Simulation summary

At the r²SCAN level, TiNbRuAl2 (I4mm) shows a cell volume per atom of 15.5 Å³ per atom.